| Crystal | Symmetry | System | Theory | Result |
|---|---|---|---|---|
| (001) marcasite-type RuSb2 surface | - | RuSb2-terminated, with RuSb2 beneath | r2SCAN | workfunction 4.39 eV |
| Sb3ScTe6 | R-3m | neutral scandium vacancy, Sc-rich chemical potentials | r²SCAN+rVV10 | defect formation energy 4.57 eV |